r²SCAN+rVV10 gives W substituting for Al in cubic aluminum antimonide (remark: this charge state isn't settled) a nearest-neighbour W–Sb distance, charge state -1 of 2.62 Å and a displacement of W from the lattice site in charge state -1 of 0.02 Å.